Computed values

* cobalt disilicide in #225, Ni at an interstitial site (Niᵢ): DFT-PBEsol (remark: not checked against measurements) formation energy relative to that of Ni's most stable site (extreme Co-rich limit, where a native defect costs no energy) 0.35 eV, formation energy relative to that of Ni's most stable site (extreme Si-rich limit, where a native defect costs no energy) 1.20 eV, formation energy relative to that of Ni's most stable site (chemical potentials midway between their two extremes) 0.77 eV
* zirconium disilicide in #63, off-center Ni on Zr's site: DFT-r2SCAN (remark: not checked against measurements) formation energy relative to that of Ni's most stable site (extreme Zr-rich limit, where a native defect costs no energy) 3.36 eV, formation energy relative to that of Ni's most stable site (extreme Si-rich limit, where a native defect costs no energy) 0.00 eV, formation energy relative to that of Ni's most stable site (chemical potentials midway between their two extremes) 1.01 eV